Computed values

Task: estimate the r2SCAN meta-GGA result for RaY2Si3O10 (No. 11).
Answer: n(Y 4d) per atom summed over filled states 1.1, barycentre of the filled part of the Y 4d band referenced to the valence band edge Ev -2.78 eV, n(Si 3p) per atom summed over filled states 0.9, barycentre of the filled part of the Si 3p band referenced to the valence band edge Ev -3.99 eV, n(O 2p) per atom summed over filled states 5.1 and barycentre of the filled part of the O 2p band referenced to the valence band edge Ev -2.28 eV

Task: estimate the r2SCAN+U+rVV10 result for CsMgFe2I8 (No. 1).
Answer: n(Cs 5p) per atom summed over filled states 6.0, barycentre of the filled part of the Cs 5p band referenced to the valence band edge Ev -7.80 eV, n(Fe 3d) per atom summed over filled states 6.2, barycentre of the filled part of the Fe 3d band referenced to the valence band edge Ev -4.89 eV, n(I 5p) per atom summed over filled states 5.5 and barycentre of the filled part of the I 5p band referenced to the valence band edge Ev -1.85 eV

Q: What does r2SCAN meta-GGA give for Sr3PtAl3Ge2 (No. 189)?
A: The n(Pt 5d) per atom summed over filled states is 9.1, the band center ε_5d − EF of occupied Pt states is -3.26 eV, the n(Al 3p) per atom summed over filled states is 2.3, the band center ε_3p − EF of occupied Al states is -2.71 eV, the n(Ge 4s) per atom summed over filled states is 1.5 and the band center ε_4s − EF of occupied Ge states is -7.85 eV.

Q: What does r2SCAN+rVV10 give for C12H14N2O6S (C2/c)?
A: The n(C 2p) per atom summed over filled states is 2.7, the barycentre of the filled part of the C 2p band referenced to the valence band edge Ev is -5.03 eV, the n(H 1s) per atom summed over filled states is 0.7, the barycentre of the filled part of the H 1s band referenced to the valence band edge Ev is -5.24 eV, the n(O 2p) per atom summed over filled states is 4.6 and the barycentre of the filled part of the O 2p band referenced to the valence band edge Ev is -4.28 eV.

Q: What does r2SCAN meta-GGA give for Mg2RhGeSi (No. 12)?
A: The n(Si 3p) per atom summed over filled states is 3.1 and the band center ε_3p − EF of occupied Si states is -4.12 eV.

Task: estimate the r2SCAN meta-GGA result for Y4FeB14 (P4/mnc).
Answer: n(Y 4d) per atom summed over filled states 1.9, band center ε_4d − EF of occupied Y states -3.79 eV, n(Fe 3d) per atom summed over filled states 6.8, band center ε_3d − EF of occupied Fe states -2.03 eV, n(B 2p) per atom summed over filled states 2.5 and band center ε_2p − EF of occupied B states -4.62 eV

Task: estimate the r2SCAN meta-GGA result for Ba5InAl5 (No. 187).
Answer: n(Ba 5p) per atom summed over filled states 6.0, band center ε_5p − EF of occupied Ba states -14.12 eV, n(In 5s) per atom summed over filled states 1.7, band center ε_5s − EF of occupied In states -4.74 eV, n(In 5p) per atom summed over filled states 3.3 and band center ε_5p − EF of occupied In states -0.62 eV

Task: estimate the r2SCAN meta-GGA result for CaIn6Sn (P4/mmm).
Answer: n(Sn 5p) per atom summed over filled states 2.2 and band center ε_5p − EF of occupied Sn states -3.40 eV

Task: estimate the r2SCAN+rVV10 result for Ag3AuTe2 (No. 72).
Answer: n(Ag 4d) per atom summed over filled states 9.9, band center ε_4d − EF of occupied Ag states -4.03 eV, n(Au 5d) per atom summed over filled states 9.7, band center ε_5d − EF of occupied Au states -4.09 eV, n(Te 5s) per atom summed over filled states 1.8 and band center ε_5s − EF of occupied Te states -11.44 eV

Task: estimate the r2SCAN+rVV10 result for tetradymite (Bi2Te2S) (R-3m).
Answer: n(Bi 6s) per atom summed over filled states 2.0, barycentre of the filled part of the Bi 6s band referenced to the valence band edge Ev -10.61 eV, n(Bi 6p) per atom summed over filled states 2.5, n(Te 5s) per atom summed over filled states 1.9, barycentre of the filled part of the Te 5s band referenced to the valence band edge Ev -10.65 eV and n(Te 5p) per atom summed over filled states 4.3

Q: What does r2SCAN meta-GGA give for Hf3NiPt2GaAl2 (No. 38)?
A: The n(Hf 5d) per atom summed over filled states is 3.0, the band center ε_5d − EF of occupied Hf states is -3.09 eV, the n(Ni 3d) per atom summed over filled states is 8.8, the band center ε_3d − EF of occupied Ni states is -2.54 eV, the n(Pt 5d) per atom summed over filled states is 8.8 and the band center ε_5d − EF of occupied Pt states is -4.53 eV.

Task: estimate the r2SCAN+rVV10 result for Cs2Li2VTe4 (No. 21).
Answer: n(Cs 5p) per atom summed over filled states 6.0, band center ε_5p − EF of occupied Cs states -9.01 eV, n(V 3d) per atom summed over filled states 3.8, band center ε_3d − EF of occupied V states -2.04 eV, n(Te 5s) per atom summed over filled states 1.8 and band center ε_5s − EF of occupied Te states -10.74 eV